{"compound": "amorphous In-Ga oxide (In:Ga = 2:1)", "system": "O atom (neighbours Ga at 1.87 Å (which has 5 O), In at 2.19 Å (5 O), In at 2.19 Å (6 O)), defect-free, quenched sample 3, 1 eV broadening, energy scale calibrated to ZnO's measured peak", "method": "r2SCAN with half a core hole", "remark": "not checked against measurements; a learned potential made the glass", "O K-edge absorption cross section at the 1st of 3 peaks [Mb]": 1.03, "X-ray absorption cross-section σ at the 2nd of 3 O K-edge peaks [Mb]": 0.95, "O K-edge absorption cross section at the 3rd of 3 peaks [Mb]": 0.98}
{"compound": "Ga2O3 with an amorphous structure", "system": "O atom (neighbours Ga at 1.88 Å (which has 4 O), Ga at 1.93 Å (4 O), Ga at 1.94 Å (5 O); 2.36 Å from the defect) at an O vacancy (charge 0; the missing O was bonded to 3 Ga; nearest metals Ga at 1.5 Å, Ga at 1.6 Å, Ga at 2.1 Å, Ga at 3.2 Å and Ga at 3.4 Å), 1 eV broadening, energy scale calibrated to ZnO's measured peak", "method": "LAK with a full core hole on r2SCAN geometries", "remark": "not checked against measurements; a learned potential made the glass", "O K-edge absorption cross section at the 1st of 3 peaks [Mb]": 0.91, "X-ray absorption cross-section σ at the 2nd of 3 O K-edge peaks [Mb]": 0.86, "O K-edge absorption cross section at the 3rd of 3 peaks [Mb]": 0.76}
{"compound": "amorphous In-Ga-Zn oxide (In:Ga:Zn = 1:4:1)", "system": "O atom (neighbours Ga at 1.88 Å (which has 4 O), Ga at 1.93 Å (4 O), In at 2.31 Å (6 O); 2.22 Å from the defect) at an O vacancy (charge +2; the missing O was bonded to 1 Ga and 2 Zn; nearest metals Ga at 2.2 Å, Zn at 2.4 Å, Zn at 2.6 Å, Ga at 3.2 Å and Ga at 3.5 Å), 1 eV broadening, energy scale calibrated to ZnO's measured peak", "method": "r2SCAN with a full core hole", "remark": "not checked against measurements; a learned potential made the glass; includes a lasting rearrangement of the glass", "O K-edge absorption cross section at the 1st of 3 peaks [Mb]": 1.04, "X-ray absorption cross-section σ at the 2nd of 3 O K-edge peaks [Mb]": 0.81, "O K-edge absorption cross section at the 3rd of 3 peaks [Mb]": 0.73}
{"compound": "amorphous In-Ga oxide (In:Ga = 3:1)", "system": "O atom (neighbours In at 2.07 Å (which has 5 O), In at 2.13 Å (6 O), In at 2.14 Å (5 O)), defect-free, quenched sample 8, 1 eV broadening, energy scale calibrated to ZnO's measured peak", "method": "LAK with a full core hole on r2SCAN geometries", "remark": "not checked against measurements; a learned potential made the glass", "O K-edge absorption cross section at the 1st of 4 peaks [Mb]": 0.98, "X-ray absorption cross-section σ at the 2nd of 4 O K-edge peaks [Mb]": 0.54, "O K-edge absorption cross section at the 3rd of 4 peaks [Mb]": 0.67, "maximum cross-section of the 4th of 4 peaks in the O K-edge absorption spectrum [Mb]": 0.41}
{"compound": "amorphous oxide with a metal composition of In:Ga:Zn = 2:1:1", "system": "O atom (neighbours Zn at 2.05 Å (which has 4 O), In at 2.15 Å (6 O), In at 2.17 Å (6 O), In at 2.20 Å (3 O); 3.39 Å from the defect) at an O vacancy (charge 0; the missing O was bonded to 1 In and 2 Ga; nearest metals In at 1.5 Å, Ga at 1.7 Å, Ga at 2.8 Å, Zn at 3.2 Å and Zn at 3.3 Å), 1 eV broadening, energy scale calibrated to ZnO's measured peak", "method": "LAK with a full core hole on r2SCAN geometries", "remark": "not checked against measurements; a learned potential made the glass", "O K-edge absorption cross section at the 1st of 4 peaks [Mb]": 0.88, "X-ray absorption cross-section σ at the 2nd of 4 O K-edge peaks [Mb]": 0.85, "O K-edge absorption cross section at the 3rd of 4 peaks [Mb]": 0.54, "maximum cross-section of the 4th of 4 peaks in the O K-edge absorption spectrum [Mb]": 0.33}
{"compound": "a-InGaZnO4 at a low density of 4.75 g/cm³", "system": "O atom (neighbours Ga at 1.86 Å (which has 4 O), Ga at 1.87 Å (4 O), In at 2.17 Å (5 O); 2.55 Å from the defect) at an O vacancy (charge +2; the missing O was bonded to 3 In and 1 Ga; nearest metals In at 2.0 Å, In at 2.2 Å, Ga at 2.4 Å, In at 2.8 Å and Zn at 3.6 Å), 1 eV broadening, energy scale calibrated to ZnO's measured peak", "method": "r2SCAN with a full core hole", "remark": "not checked against measurements; a learned potential made the glass; includes a lasting rearrangement of the glass", "O K-edge absorption cross section at the 1st of 3 peaks [Mb]": 1.24, "X-ray absorption cross-section σ at the 2nd of 3 O K-edge peaks [Mb]": 0.97, "O K-edge absorption cross section at the 3rd of 3 peaks [Mb]": 0.44}
{"compound": "amorphous oxide with a metal composition of In:Ga:Zn = 5:1:6", "system": "O atom (neighbours Ga at 1.85 Å (which has 4 O), Zn at 1.97 Å (4 O), Zn at 2.10 Å (4 O), In at 2.24 Å (6 O); 3.59 Å from the defect) at an O vacancy (charge 0; the missing O was bonded to 2 In and 2 Zn; nearest metals In at 1.8 Å, In at 1.9 Å, Zn at 2.0 Å, Zn at 2.6 Å and Ga at 3.7 Å), 1 eV broadening, energy scale calibrated to ZnO's measured peak", "method": "LAK with a full core hole on r2SCAN geometries", "remark": "not checked against measurements; a learned potential made the glass", "O K-edge absorption cross section at the 1st of 2 peaks [Mb]": 1.00, "X-ray absorption cross-section σ at the 2nd of 2 O K-edge peaks [Mb]": 0.98}
{"compound": "amorphous ternary oxide containing indium and zinc in a mole ratio of 1 to 2", "system": "O atom (neighbours Zn at 2.04 Å (which has 4 O), Zn at 2.09 Å (4 O), In at 2.11 Å (5 O), In at 2.15 Å (6 O)), defect-free, quenched sample 3, 1 eV broadening, energy scale calibrated to ZnO's measured peak", "method": "r2SCAN with a full core hole", "remark": "not checked against measurements; a learned potential made the glass", "O K-edge absorption cross section at the 1st of 3 peaks [Mb]": 1.26, "X-ray absorption cross-section σ at the 2nd of 3 O K-edge peaks [Mb]": 0.64, "O K-edge absorption cross section at the 3rd of 3 peaks [Mb]": 0.46}
{"compound": "amorphous oxide with a metal composition of In:Ga:Zn = 4:2:3", "system": "O atom (neighbours Zn at 1.92 Å (which has 3 O), Ga at 2.10 Å (5 O), In at 2.10 Å (5 O), In at 2.58 Å (6 O); 3.3 Å from the defect) at an O vacancy (charge 0; the missing O was bonded to 1 In, 1 Ga and 1 Zn; nearest metals Ga at 1.5 Å, In at 1.7 Å, Zn at 2.3 Å, In at 3.2 Å and Zn at 3.4 Å), 1 eV broadening, energy scale calibrated to ZnO's measured peak", "method": "LAK with a full core hole on r2SCAN geometries", "remark": "not checked against measurements; a learned potential made the glass", "O K-edge absorption cross section at the 1st of 3 peaks [Mb]": 1.01, "X-ray absorption cross-section σ at the 2nd of 3 O K-edge peaks [Mb]": 0.72, "O K-edge absorption cross section at the 3rd of 3 peaks [Mb]": 0.74}
{"compound": "amorphous Ga-Zn oxide (Ga:Zn = 2:1)", "system": "O atom (of a hydroxyl; neighbours Ga at 1.90 Å (which has 4 O), Zn at 2.11 Å (5 O), Zn at 2.14 Å (5 O); H at 1.000 Å; 1.0 Å from the defect) at interstitial H (charge +1; as a hydroxyl; nearest metals Ga at 2.3 Å, Zn at 2.4 Å, Ga at 2.5 Å, Ga at 2.5 Å and Zn at 2.6 Å), 1 eV broadening, energy scale calibrated to ZnO's measured peak", "method": "LAK with a full core hole on r2SCAN geometries", "remark": "not checked against measurements; a learned potential made the glass", "O K-edge absorption cross section at the 1st of 2 peaks [Mb]": 1.06, "X-ray absorption cross-section σ at the 2nd of 2 O K-edge peaks [Mb]": 1.69}
{"compound": "amorphous ternary oxide containing gallium and zinc in a mole ratio of 1 to 1", "system": "O atom (of a hydroxyl; neighbours Ga at 1.86 Å (which has 4 O), Zn at 1.97 Å (4 O); H at 0.986 Å; 0.99 Å from the defect) at interstitial H (charge +1; as a hydroxyl; nearest metals Ga at 2.4 Å, Zn at 2.4 Å, Ga at 2.7 Å, Ga at 2.7 Å and Zn at 2.9 Å), 1 eV broadening, energy scale calibrated to ZnO's measured peak", "method": "r2SCAN with half a core hole", "remark": "not checked against measurements; a learned potential made the glass; includes a lasting rearrangement of the glass", "maximum cross section σ_max of the sole O K-edge absorption peak [Mb]": 1.61}
{"compound": "amorphous oxide with a metal composition of In:Ga:Zn = 1:2:1", "system": "O atom (neighbours Zn at 1.92 Å (which has 4 O), Ga at 1.99 Å (5 O), Ga at 2.09 Å (6 O), In at 2.18 Å (6 O)), defect-free, quenched sample 8, 1 eV broadening, energy scale calibrated to ZnO's measured peak", "method": "r2SCAN with half a core hole", "remark": "not checked against measurements; a learned potential made the glass", "O K-edge absorption cross section at the 1st of 2 peaks [Mb]": 1.01, "X-ray absorption cross-section σ at the 2nd of 2 O K-edge peaks [Mb]": 0.91}
{"compound": "amorphous In-Zn oxide (In:Zn = 1:3)", "system": "O atom (neighbours Zn at 1.90 Å (which has 4 O), Zn at 1.94 Å (4 O), In at 2.11 Å (5 O), Zn at 2.44 Å (5 O)), defect-free, quenched sample 7, 1 eV broadening, energy scale calibrated to ZnO's measured peak", "method": "LAK with a full core hole on r2SCAN geometries", "remark": "not checked against measurements; a learned potential made the glass", "O K-edge absorption cross section at the 1st of 3 peaks [Mb]": 0.96, "X-ray absorption cross-section σ at the 2nd of 3 O K-edge peaks [Mb]": 0.87, "O K-edge absorption cross section at the 3rd of 3 peaks [Mb]": 0.41}
{"compound": "amorphous ternary oxide containing gallium and zinc in a mole ratio of 1 to 5", "system": "O atom (neighbours Zn at 1.96 Å (which has 4 O), Zn at 1.97 Å (4 O), Zn at 2.04 Å (4 O), Zn at 2.05 Å (4 O)), defect-free, quenched sample 6, 1 eV broadening, energy scale calibrated to ZnO's measured peak", "method": "r2SCAN with a full core hole", "remark": "not checked against measurements; a learned potential made the glass", "O K-edge absorption cross section at the 1st of 3 peaks [Mb]": 1.21, "X-ray absorption cross-section σ at the 2nd of 3 O K-edge peaks [Mb]": 0.47, "O K-edge absorption cross section at the 3rd of 3 peaks [Mb]": 0.56}
{"compound": "amorphous oxide with a metal composition of In:Ga:Zn = 3:1:2", "system": "O atom (neighbours Ga at 1.90 Å (which has 5 O), Zn at 1.99 Å (4 O), Zn at 2.08 Å (5 O), In at 2.48 Å (6 O)), defect-free, quenched sample 5, 1 eV broadening, energy scale calibrated to ZnO's measured peak", "method": "r2SCAN with half a core hole", "remark": "not checked against measurements; a learned potential made the glass", "O K-edge absorption cross section at the 1st of 2 peaks [Mb]": 1.36, "X-ray absorption cross-section σ at the 2nd of 2 O K-edge peaks [Mb]": 0.85}
{"compound": "amorphous oxide with a metal composition of In:Ga:Zn = 2:1:3", "system": "O atom (neighbours Zn at 1.96 Å (which has 4 O), In at 2.09 Å (5 O), In at 2.13 Å (6 O), In at 2.40 Å (6 O)), defect-free, quenched sample 6, 1 eV broadening, energy scale calibrated to ZnO's measured peak", "method": "r2SCAN with a full core hole", "remark": "not checked against measurements; a learned potential made the glass", "O K-edge absorption cross section at the 1st of 2 peaks [Mb]": 0.77, "X-ray absorption cross-section σ at the 2nd of 2 O K-edge peaks [Mb]": 0.97}
{"compound": "amorphous oxide with a metal composition of In:Ga:Zn = 2:1:2", "system": "O atom (neighbours Ga at 1.95 Å (which has 5 O), Zn at 1.96 Å (4 O), Zn at 2.00 Å (4 O), In at 2.10 Å (4 O)), defect-free, quenched sample 7, 1 eV broadening, energy scale calibrated to ZnO's measured peak", "method": "r2SCAN with a full core hole", "remark": "not checked against measurements; a learned potential made the glass", "O K-edge absorption cross section at the 1st of 2 peaks [Mb]": 1.04, "X-ray absorption cross-section σ at the 2nd of 2 O K-edge peaks [Mb]": 1.32}
{"compound": "amorphous Ga-Zn oxide (Ga:Zn = 5:1)", "system": "O atom (neighbours Ga at 1.85 Å (which has 4 O), Ga at 1.86 Å (5 O), Ga at 1.92 Å (5 O)), defect-free, quenched sample 5, 1 eV broadening, energy scale calibrated to ZnO's measured peak", "method": "r2SCAN with a full core hole", "remark": "not checked against measurements; a learned potential made the glass", "O K-edge absorption cross section at the 1st of 4 peaks [Mb]": 0.83, "X-ray absorption cross-section σ at the 2nd of 4 O K-edge peaks [Mb]": 0.98, "O K-edge absorption cross section at the 3rd of 4 peaks [Mb]": 0.68, "maximum cross-section of the 4th of 4 peaks in the O K-edge absorption spectrum [Mb]": 0.63}
{"compound": "amorphous oxide with a metal composition of In:Ga:Zn = 3:2:1", "system": "O atom (neighbours Ga at 1.84 Å (which has 4 O), Zn at 2.11 Å (5 O), In at 2.18 Å (6 O), In at 2.20 Å (6 O)), defect-free, quenched sample 5, 1 eV broadening, energy scale calibrated to ZnO's measured peak", "method": "r2SCAN with half a core hole", "remark": "not checked against measurements; a learned potential made the glass", "O K-edge absorption cross section at the 1st of 3 peaks [Mb]": 1.25, "X-ray absorption cross-section σ at the 2nd of 3 O K-edge peaks [Mb]": 0.82, "O K-edge absorption cross section at the 3rd of 3 peaks [Mb]": 0.36}
{"compound": "amorphous In-Ga-Zn oxide (In:Ga:Zn = 1:3:2)", "system": "O atom (of a hydroxyl; neighbours Ga at 1.87 Å (which has 4 O), In at 2.20 Å (5 O); H at 0.975 Å; 0.97 Å from the defect) at interstitial H (charge +1; as a hydroxyl; nearest metals Ga at 2.4 Å, In at 2.6 Å, Ga at 2.7 Å, Zn at 2.9 Å and Ga at 3.2 Å), 1 eV broadening, energy scale calibrated to ZnO's measured peak", "method": "r2SCAN with a full core hole", "remark": "not checked against measurements; a learned potential made the glass", "O K-edge absorption cross section at the 1st of 3 peaks [Mb]": 1.56, "X-ray absorption cross-section σ at the 2nd of 3 O K-edge peaks [Mb]": 0.72, "O K-edge absorption cross section at the 3rd of 3 peaks [Mb]": 0.46}
{"compound": "amorphous In-Zn oxide (In:Zn = 1:1)", "system": "O atom (neighbours Zn at 1.87 Å (which has 4 O), Zn at 1.95 Å (4 O), In at 2.03 Å (5 O)), defect-free, quenched sample 5, 1 eV broadening, energy scale calibrated to ZnO's measured peak", "method": "r2SCAN with half a core hole", "remark": "not checked against measurements; a learned potential made the glass", "O K-edge absorption cross section at the 1st of 5 peaks [Mb]": 0.89, "X-ray absorption cross-section σ at the 2nd of 5 O K-edge peaks [Mb]": 0.88, "O K-edge absorption cross section at the 3rd of 5 peaks [Mb]": 0.83, "maximum cross-section of the 4th of 5 peaks in the O K-edge absorption spectrum [Mb]": 0.69, "maximum cross-section of the 5th of 5 peaks in the O K-edge absorption spectrum [Mb]": 0.50}
{"compound": "amorphous oxide with a metal composition of In:Ga:Zn = 10:1:1", "system": "O atom (neighbours In at 2.04 Å (which has 5 O), In at 2.11 Å (5 O), In at 2.14 Å (5 O); 2.62 Å from the defect) at an O vacancy (charge +2; the missing O was bonded to 4 In; nearest metals In at 2.1 Å, In at 2.4 Å, In at 2.4 Å, In at 2.7 Å and In at 3.6 Å), 1 eV broadening, energy scale calibrated to ZnO's measured peak", "method": "r2SCAN with a full core hole", "remark": "not checked against measurements; a learned potential made the glass", "O K-edge absorption cross section at the 1st of 4 peaks [Mb]": 0.80, "X-ray absorption cross-section σ at the 2nd of 4 O K-edge peaks [Mb]": 0.84, "O K-edge absorption cross section at the 3rd of 4 peaks [Mb]": 0.54, "maximum cross-section of the 4th of 4 peaks in the O K-edge absorption spectrum [Mb]": 0.50}
{"compound": "amorphous ternary oxide containing indium and zinc in a mole ratio of 1 to 5", "system": "mean spectrum of 8 random O atoms, defect-free, quenched sample 4, 1 eV broadening, energy scale calibrated to ZnO's measured peak", "method": "LAK with a full core hole on r2SCAN geometries", "remark": "not checked against measurements; a learned potential made the glass", "O K-edge absorption cross section at the 1st of 2 peaks [Mb]": 0.89, "X-ray absorption cross-section σ at the 2nd of 2 O K-edge peaks [Mb]": 0.72}
{"compound": "amorphous oxide with a metal composition of In:Ga:Zn = 2:3:1", "system": "O atom (neighbours Ga at 1.83 Å (which has 4 O), Ga at 1.91 Å (5 O), Zn at 1.91 Å (4 O); 1.79 Å from the defect) at an O vacancy (charge +2; the missing O was bonded to 1 In, 1 Ga and 1 Zn; nearest metals Zn at 1.7 Å, Ga at 1.9 Å, In at 2.3 Å, Ga at 3.5 Å and Ga at 3.8 Å), 1 eV broadening, energy scale calibrated to ZnO's measured peak", "method": "r2SCAN with half a core hole", "remark": "not checked against measurements; a learned potential made the glass", "O K-edge absorption cross section at the 1st of 3 peaks [Mb]": 1.54, "X-ray absorption cross-section σ at the 2nd of 3 O K-edge peaks [Mb]": 0.93, "O K-edge absorption cross section at the 3rd of 3 peaks [Mb]": 0.66}